Simulation summary

baddeleyite-type hafnium oxide, Ti–Sn complex (Ti<sub>Hf</sub>–Sn<sub>Hf</sub>), charge state +1, total spin 1/2, approximate point group C1 by r²SCAN on HSE06 geometries -> total net spin on hafnium atoms -0.03 electrons, total net spin on oxygen atoms 1.07 electrons, total net spin on tin atoms -0.01 electrons, total net spin on titanium atoms -0.04 electrons